Q: What does transition-state theory on optB88-vdW//r2SCAN+rVV10 give for HfCl4 adsorbed on a full inhibitor layer of diethyl sulfide (bound by Et2S → C2H5S* + C2H5*; 2.7 per nm²), less one molecule per cell, on bare tungsten(110) (1.48 nm² cell) (remark: not checked against measurements; with estimated vibrations)?
A: The molecular desorption activation energy from the local Arrhenius slope at 250 °C is 2.22 eV, the log10 of the molecular desorption rate constant in s⁻¹ at 150 °C is -8.1, the log10 of the molecular desorption rate constant in s⁻¹ at 250 °C is -3.0 and the log10 of the molecular desorption rate constant in s⁻¹ at 350 °C is 0.4.

Task: estimate the DFT (r2SCAN) result for an O atom (bonded to 3 Ga; 3.46 Å from the defect) at interstitial H (charge -1; as a hydroxyl; nearest metals Ga at 2.5 Å, Ga at 2.5 Å, Ga at 2.8 Å, Ga at 3.0 Å and Ga at 3.0 Å) in a-Ga2O3 (remark: not checked against measurements; a learned potential made the glass; metals trap two of the electrons, and in HSE06 such forms are almost never as stable as charge +1; includes a lasting rearrangement of the glass; without the cell's charged background, about 0.2 eV higher per unit of positive charge; with the core hole its sign may differ).
Answer: initial-state O 1s binding energy relative to the average for oxygen in the defect-free film 0.71 eV and O 1s BE shift (initial state only, same atom, defective minus pristine) -0.15 eV

Task: estimate the rev-vdW-DF2 result for the reaction CF3C(O)2CHC(CF3)O* → hfac* + O* on Rh(211) (hfac: hexafluoroacetylacetonate) (remark: not checked against measurements).
Answer: reaction energy with each species adsorbed separately -0.83 eV

Task: estimate the RPBE//rev-vdW-DF2 result for the elementary step CFO* + * → CO* + F* on Co(0001).
Answer: activation energy from the adsorbed reactant 0.29 eV

Task: estimate the ωB97M-V//ωB97X-D3(BJ) result for gaseous MnI(CO)4 (name: tetracarbonyliodomanganese).
Answer: ΔE for anion relaxation from the neutral equilibrium structure -0.27 eV

Task: estimate the DFT (r2SCAN) result for an O atom (bonded to 1 In and 2 Ga; 3.07 Å from the defect) at an O vacancy (charge 0; the missing O was bonded to 1 In, 1 Ga and 1 Zn; nearest metals Ga at 1.4 Å, Zn at 1.8 Å, In at 2.2 Å, Zn at 3.0 Å and In at 3.5 Å) in amorphous InGaZnO4 of low density (5.24 g/cm³) (remark: not checked against measurements; a learned potential made the glass; with the core hole its sign may differ).
Answer: initial-state O 1s binding energy relative to the average for oxygen in the defect-free film 0.10 eV and O 1s BE shift (initial state only, same atom, defective minus pristine) 0.03 eV

Task: estimate the hybrid DFT (HSE06) result for Cu on B's site in BN (F-43m) (in its lowest form at each charge) (remark: not checked against measurements).
Answer: relaxation volume ΔV_rel of the -1 charge state, Fermi energy at the valence band edge 9.4 Å³, relaxation volume for q = -1, EF at the CBM 8.9 Å³, minimum dE_f/dε over defect orientations for biaxial tensile strain in the (001) plane, q = -1, EF at the VBM -442 meV/%, maximum dE_f/dε over defect orientations for biaxial tensile strain in the (001) plane, q = -1, EF at the VBM -335 meV/%, strain sensitivity of the defect formation energy under [110] uniaxial tensile stress, signed minimum over orientations (q = -1, Fermi level at VBM) -223 meV/% and strain coefficient of the formation energy (tension positive) for uniaxial loading along [110] with free lateral relaxation, most positive over orientations, charge -1, Fermi level at EV -169 meV/%

Q: What does DFT (r2SCAN) give for tetragonal (P42/nmc) ZrO2 with Y on 6.25% of the cation sites and compensating vacancies on 1.56% of the O sites (clamped to the polar phase's (001) plane at +1% biaxial strain, in its own lowest orientation, one quasi-random Zr30Y2O63 cell) (remark: not checked against measurements; the tetragonal cell has distorted in this method)?
A: The shortest pseudocubic lattice parameter is 5.132 Å, the intermediate pseudocubic lattice parameter is 5.138 Å and the longest edge of the pseudocubic cell is 5.349 Å.

Task: estimate the optB88-vdW//PBE0-D3(BJ) result for the gas-phase reaction Al(C2H5)Cl2 → AlCl2 + C2H5 (remark: not checked against measurements).
Answer: ΔrH(298 K) 301.6 kJ/mol

Q: What does transition-state theory on optB88-vdW//r2SCAN+rVV10 give for the reaction MoCl5 → MoCl4* + Cl* at a full inhibitor layer of butylphosphonic acid (bound by BuPO3H2 → PC4H10O3* + ½ H2; 5.9 per nm²) on bare molybdenum(110) (1.54 nm² cell, gas at 10 Pa) (remark: not checked against measurements; each molecule is taken to wait as the bound ion; from a constrained structure, not a true saddle; the adsorbed precursor is ionized, so this holds only at about one per cell; with estimated vibrations)?
A: The log10 of the first-order rate constant for reaction of the adsorbed species, in s⁻¹, at 400 °C is -48.9.

Q: What does r2SCAN+rVV10//rev-vdW-DF2 give for Zn(C2H5)2* dissociation into Zn(C2H5)* and C2H5* on F-precovered Ir(111) (11.6 F/nm²) (1.03 nm² cell) (remark: the same calculation in rev-vdW-DF2 missed its lab check on clean surfaces' barriers; a reactant or product has no intact minimum; further bonds break past the saddle; it binds differently on the clean surface)?
A: The transition-state destabilisation relative to the clean surface, both energies referenced to the gas (positive = less stable) is -0.98 eV.

Q: What does r2SCAN+rVV10 give for a free-standing (100) slab of polar orthorhombic (Pca21) ZrO2 with 2 cation layers (polar axis c, with 2 H2O taken up on each face per 26 Å² cell) (remark: not checked against measurements)?
A: The diagonal component of the surface stress tensor along the 5.06 Å cell edge (tension positive) is 0.71 N/m, the τ⊥ (surface stress normal to the 5.06 Å cell edge, tension positive) is -0.99 N/m and the magnitude of the surface stress fxy (x along the 5.06 Å cell edge) is 1.13 N/m.

Task: estimate the CCSD(T)//ωB97X-D3(BJ) result for gaseous ZrF(NMe2) (name: (dimethylamido)fluorozirconium) (remark: not checked against measurements).
Answer: vertical detachment energy of the anion 0.89 eV

Q: What does DFT (LDA) give for polar orthorhombic (Pca21) HfO2 with Ti on 12.5% of the cation sites ((001) film at +2% biaxial strain, one quasi-random Hf28Ti4O64 cell, single domain, axis 1 the long one and 3 along the polarization as counted from fluorite) (remark: not checked against measurements)?
A: The effective d33 of a film clamped by its substrate, along the film normal is -8.31 pm/V.

Q: What does DLPNO-CCSD(T)/CBS//B3LYP-D4 plus ωB97M-V/SMD solvation give for Si–C bond cleavage in the SiC or SiCO cluster model Si(OH)3-CH2SiH3 by OH⁻ in aqueous solution (2 further explicit waters, etchant at 1 mol/L, associative path) (remark: this method missed its lab check)?
A: The Gibbs energy of activation at 25 °C taken as the largest increase from the reactants or any preceding minimum is 97.3 kJ/mol and the log10 of the per-bond transition state theory rate in s⁻¹ at 25 °C in 1 M etchant is -4.3.

Q: What does HSE06-D3(BJ)//r2SCAN+rVV10 give for the etch step (*Si)SiF3 + HF(g) + HF(g) → *SiH + HF(g) + SiF4(g) (HF breaking the last Si-Si back bond, with a second HF as the proton's relay; once the site has reacted with 2 HF) on Si(110), with one H on each top Si atom (1.25 nm² cell) (remark: r2SCAN+rVV10 missed its lab check on barriers; may include the relief of strain in an etched pit)?
A: The back-reaction barrier from an intermediate is 4.29 eV.

Task: estimate the DFT-PBEsol result for wurtzite-structure GaN with 33.3% of its cation sites occupied by Y ((0001) film at +2% biaxial strain, one quasi-random Ga32Y16N48 cell) (remark: not checked against measurements).
Answer: ε11^S (static, ⊥ c) 12.79 and static dielectric constant along c at fixed strain 17.56

Q: What does DD-r2SCAN give for a Fe atom occupying a Zn lattice site (Fe_Zn) in wurtzite zinc(II) oxide (P63mc) (in its lowest form at each charge) (remark: not checked against measurements)?
A: The relaxation volume ΔV_rel of the +1 charge state, Fermi energy at the valence band edge is 2.2 Å³, the relaxation volume for q = +1, EF at the CBM is 4.6 Å³, the dE_f/dε_∥ ((001) biaxial strain, tension positive, charge state +1, EF = E_VBM) is -38 meV/% and the formation energy strain slope, uniaxial tension ∥ [100], q = +1, EF − E_VBM = 0 is -10 meV/%.

Q: What does r2SCAN with semicore states give for a Zn atom (bonded to 4 O at 1.95 to 2.01 Å) in amorphous In-Zn-O with In:Zn = 1:3 (defect-free, quenched sample 1) (remark: such values missed their lab check; a learned potential made the glass)?
A: The ⁶⁷Zn quadrupolar coupling constant C_Q is 10.3 MHz.

Q: What does hybrid DFT (HSE06) give for a vacancy of Se beside a vacancy of Se across the layer in free-standing monolayer SnSe (puckered) (remark: the same atoms are lower as another defect; an unsure charge correction; such values missed their lab check)?
A: The E(−1/−2) - E_VBM is 1.35 eV, the E_CBM - E(−1/−2) is 0.25 eV and the CTL (-1/-2) w.r.t. vacuum is -3.42 eV.

Task: estimate the rev-vdW-DF2 result for the reaction N(CH3)2* + N2H4* → HN(CH3)2* + NH2NH* on Mo/N-terminated β-Mo2N(001) (remark: this method missed its lab check; a lower minimum lies just before the saddle; the top lies below the separated reactants or products).
Answer: activation barrier with respect to the separately adsorbed reactants -0.19 eV

Q: What does RPBE ΔSCF on r2SCAN+rVV10 geometries give for a Co atom (bonded to 3 C and N, and to 2 Al and Ru of the surface) of intact adsorbed Co(CO)3(NO) on clean RuAl(110) (coverage 1.00 per nm²) (remark: not checked against measurements; at best metastable, as a reacted form is lower; less sure for a transition metal in a compound)?
A: The ΔEB(Co 2p3/2) with Φ of the adsorbate-free surface added, referenced to the Co site bonded to N and 3 C in gaseous Co(CO)3(NO) is -3.97 eV.

Q: What does RPBE-D3//r2SCAN+rVV10 give for 1-dimethylamino-2-methyl-2-propanol adsorbed on α-cristobalite SiO2(101) with 4.9 single silanols per nm² (coverage 0.61 per nm², intact) (remark: the same calculation in r2SCAN+rVV10 missed its lab check)?
A: The adsorption energy (negative if bound) is -1.16 eV.

Q: What does ωB97M-V with measured sublimation enthalpies give for the reaction Ru(EtCp)(dmpd)(g) + 14 HCOOH(g) → Ru(s) + 28 CO(g) + 24 H2(g) (dmpd: 2,4-dimethylpentadienyl) (remark: this method missed its lab check)?
A: The ΔHr at 298 K is 22.64 eV.